Computed values

NbXeF7 in P21/c by an optimally tuned hybrid (PBE-based, with a spin-orbit correction) → computed excess of the least direct gap over the band gap, by the optimally tuned hybrid 0.00 eV
Zn5I2O12 in Pn-3 by an optimally tuned hybrid (PBE-based, with a spin-orbit correction) → computed excess of the least direct gap over the band gap, by the optimally tuned hybrid 0.00 eV
Sr3Ge7Si5O27 in P1 by an optimally tuned hybrid (PBE-based, with a spin-orbit correction) → computed excess of the least direct gap over the band gap, by the optimally tuned hybrid 0.00 eV
Mg2CdBe2Te5 (magnesium cadmium beryllium telluride) in P21 by an optimally tuned hybrid (PBE-based, with a spin-orbit correction) → computed excess of the least direct gap over the band gap, by the optimally tuned hybrid 0.09 eV
Sr2ThSi4O12 in P4/nbm by an optimally tuned hybrid (PBE-based, with a spin-orbit correction) → computed excess of the least direct gap over the band gap, by the optimally tuned hybrid 0.00 eV
Rb6BaCa4Zr3O14 in C2 by an optimally tuned hybrid (PBE-based, with a spin-orbit correction) → computed excess of the least direct gap over the band gap, by the optimally tuned hybrid 0.05 eV
CaIn2As2 (calcium indium arsenide) in R-3m by an optimally tuned hybrid (PBE-based, with a spin-orbit correction) → computed excess of the least direct gap over the band gap, by the optimally tuned hybrid 0.00 eV
Sr2CuAsTe in P63/mmc by an optimally tuned hybrid (PBE-based, with a spin-orbit correction) → computed excess of the least direct gap over the band gap, by the optimally tuned hybrid 0.30 eV
ZnSc2Se4 spinel by an optimally tuned hybrid (PBE-based, with a spin-orbit correction) → computed excess of the least direct gap over the band gap, by the optimally tuned hybrid 0.00 eV
Y2GeO5 in C2/c by an optimally tuned hybrid (PBE-based, with a spin-orbit correction) → computed excess of the least direct gap over the band gap, by the optimally tuned hybrid 0.00 eV
Be2CO4 in R-3 by an optimally tuned hybrid (PBE-based) → computed excess of the least direct gap over the band gap, by the optimally tuned hybrid 0.06 eV, tuned share of exact exchange at short range 35.2 %, spread of the Wannier function that it's tuned on 1.40 Å²
Ag2BiBrClF3 in P-1 by an optimally tuned hybrid (PBE-based, with a spin-orbit correction) → computed excess of the least direct gap over the band gap, by the optimally tuned hybrid 0.00 eV
N2O in Pnma by an optimally tuned hybrid (PBE-based) → computed excess of the least direct gap over the band gap, by the optimally tuned hybrid 0.03 eV, tuned share of exact exchange at short range 51.0 %, spread of the Wannier function that it's tuned on 1.92 Å²
LiBe2BO4 in Pnma by an optimally tuned hybrid (PBE-based) → computed excess of the least direct gap over the band gap, by the optimally tuned hybrid 0.19 eV, tuned share of exact exchange at short range 35.7 %, spread of the Wannier function that it's tuned on 0.81 Å²
RaHgTe2 (radium mercury telluride) in I4/mcm by an optimally tuned hybrid (PBE-based, with a spin-orbit correction) → computed excess of the least direct gap over the band gap, by the optimally tuned hybrid 0.15 eV
Mg4CdTe5 (magnesium cadmium telluride) in I-4 by an optimally tuned hybrid (PBE-based, with a spin-orbit correction) → computed excess of the least direct gap over the band gap, by the optimally tuned hybrid 0.00 eV